Computed values

Compound, Symmetry, System, Functional, Remark, Highest optical phonon frequency at Γ [1/cm]
AuPdCuSn, I-4m2, -, DFT (PBEsol), without LO-TO splitting, 169
HfTaGaC, P-3m1, "+1% biaxial strain in the (11-20) plane, other dimensions held", DFT (r2SCAN), without LO-TO splitting, 635
antiperovskite Sr3SnO, -, +0.8% uniaxial deformation along [001], MACE-MPA-0+D3(BJ) (machine-learned potential), without LO-TO splitting, 235
ZnPd2In, "Fm-3m, cubic", -, rVV10, without LO-TO splitting, 162
KCdSb, "P4/nmm, tetragonal", -, DFT (PBEsol), without LO-TO splitting, 147
W2TiAl, P42/mmc, -, PET-OMAD-S (machine-learned potential), without LO-TO splitting, 350
beta-magnesium silver antimonide, -, -, PET-MAD-S 1.6 (machine-learned potential), without LO-TO splitting, 209
RbNaZnS2, "C2/c, monoclinic", -, DFT (PBEsol), without LO-TO splitting, 326